At the r2SCAN meta-GGA level, the SrMgPd2Ga (100) surface (space group I-4m2, no. 119) (8.4 Å film) shows an average distance from each atom to its closest neighbor of 2.664 angstrom, a geometric slab thickness excluding atomic radii of 6.706 angstrom and a shortest interatomic distance d_min of 2.489 angstrom.